Computed values

formula	symmetry	system	theory	remark	result
LaHfF7	P21	-	DFT (r2SCAN)	-	ν of the strongest IR band 465 1/cm; absolute infrared intensity of the most intense band 702 km/mol; sum of infrared (IR) band intensities 3303 km/mol; highest LO frequency of the IR-active modes 632 1/cm
Mg2HgTe3	Cc	holes	HSE06 + spin-orbit coupling	-	Seebeck coefficient at 600 K and a carrier concentration of 1e+18 cm⁻³ 604 μV K⁻¹; Seebeck coefficient at 600 K and a carrier concentration of 1e+19 cm⁻³ 407 μV K⁻¹; Seebeck coefficient at 600 K and a carrier concentration of 1e+20 cm⁻³ 218 μV K⁻¹; Seebeck coefficient at 600 K and a carrier concentration of 1e+21 cm⁻³ 74 μV K⁻¹
ZnRh2Se4	Fd-3m	-	DFT (r2SCAN)	-	highest LO frequency of the IR-active modes 272 1/cm
BaCdPF	P4/nmm	hole-type charge carriers	HSE06 + spin-orbit coupling	-	Seebeck coefficient at 300 K and a carrier concentration of 1e+18 cm⁻³ 580 μV K⁻¹; Seebeck coefficient at 300 K and a carrier concentration of 1e+19 cm⁻³ 384 μV K⁻¹; Seebeck coefficient at 300 K and a carrier concentration of 1e+20 cm⁻³ 200 μV K⁻¹; Seebeck coefficient at 300 K and a carrier concentration of 1e+21 cm⁻³ 45 μV K⁻¹
zinc phosphinate	Pmma	-	r²SCAN+rVV10	-	heat capacity per unit mass at constant volume and 298 K 0.744 J g⁻¹ K⁻¹
Pt2Se3	R-3m	-	r²SCAN+rVV10	-	pressure dependence ∂ν_i/∂P of the highest-frequency vibration 0.7 cm-1/GPa; Grueneisen coefficient of the highest-lying vibrational mode 0.13; minimum mode Grüneisen parameter for frequencies at or above 50 cm-1 -0.09; bulk modulus (K) 43 GPa
Ca4PtGa3	Pmm2	-	PBEsol + spin-orbit coupling	-	energy below which phonons contribute half of the electrical resistivity at 77 K 7.9 meV
V2Si4O11	P-1	-	r²SCAN+U	-	net spin moment 0.00 μB/atom
MnTiVSe4	Cm	-	r²SCAN+U and PBEsol+U	signs depend on the cell's orientation	piezoelectric strain coefficient d31 -2.1 pC/N; piezoelectric strain coefficient d32 -3.2 pC/N; piezoelectric strain coefficient d33 3.7 pC/N; piezoelectric strain coefficient d35 10.8 pC/N
AgScTe2	R3m	-	r²SCAN and r²SCAN+rVV10	-	refractive index n_⊥ for polarisation normal to c 3.331; n_c 3.152
Cu2Cr3SnS8	R-3m	-	DFT (r2SCAN)	-	calculated E_gap 0.00 eV
KMnP	P4/nmm	at 300 K	DFT (r2SCAN)	-	v_median of heat carriers along the axis of largest κ 2.4 km s⁻¹; median phonon lifetime (heat-carrying modes, κ_max direction) 16 ps
Ca2MgBiN	P4/mmm	n-type carriers	r²SCAN + spin-orbit coupling	The undoped crystal's own electrons and holes change the coefficient by 10 μV/K or more up to 10¹⁹ per cm³ at 300 K, up to 10¹⁹ at 600 K and up to 10²⁰ at 900 K, and the second set's often at heavier doping and lower temperature too. Those values, of which some even have their sign reversed, hang on the overlap, and on giving electrons and holes the same relaxation time. r2SCAN can close a real gap. HSE06 gives these bands no gap	Seebeck coefficient at 900 K and a carrier concentration of 1e+18 cm⁻³ 0 μV K⁻¹; Seebeck coefficient at 900 K and a carrier concentration of 1e+19 cm⁻³ -8 μV K⁻¹; Seebeck coefficient at 900 K and a carrier concentration of 1e+20 cm⁻³ -72 μV K⁻¹
BaFe(SO4)2	P-1	-	r²SCAN+U	-	root-mean-square displacement of Ba along one axis at 0 K 0.039 angstrom; root-mean-square displacement of Fe along one axis at 0 K 0.044 angstrom; root-mean-square displacement of S along one axis at 0 K 0.043 angstrom; root-mean-square displacement of O along one axis at 0 K 0.064 angstrom
Ba4Si2Te5Se3	P1	-	r²SCAN+rVV10 and r²SCAN	signs depend on the cell's orientation	piezoelectric stress coefficient e11 -0.03 C/m2; piezoelectric stress coefficient e12 0.01 C/m2; piezoelectric stress coefficient e13 0.05 C/m2; piezoelectric stress coefficient e14 -0.01 C/m2; piezoelectric stress coefficient e15 -0.01 C/m2; piezoelectric stress coefficient e16 0.04 C/m2
Ca3Ta2O8	I41/a	-	DFT (r2SCAN)	-	ν of the strongest IR band 405 1/cm; absolute infrared intensity of the most intense band 1839 km/mol; sum of infrared (IR) band intensities 12756 km/mol; highest LO frequency of the IR-active modes 832 1/cm